First-principles data

r²SCAN predicts that Ba3O [Cmme] has an E_f of -1.38 eV atom⁻¹. r2SCAN+rVV10 gives MgAlCrS4 [Imma] an E_f of -1.33 eV atom⁻¹. r2SCAN+rVV10 gives LiNdBi [Pnma] an E_f of -0.86 eV atom⁻¹. r²SCAN predicts that Ba3IrO5 [Immm] has an E_f of -2.27 eV atom⁻¹.